RuO(CH₃)F₃* → RuOF₃* + CH₃* on Ru(0001) by RPBE//rev-vdW-DF2 (remark: this method puts whole depositions too far uphill) => reaction energy (each species adsorbed separately) -0.58 eV
bond scission of adsorbed CH₃NCH that gives CH₃NC* and H* on molybdenum (321) by rev-vdW-DF2 (remark: not checked against measurements) => reaction energy (each species adsorbed separately) -0.43 eV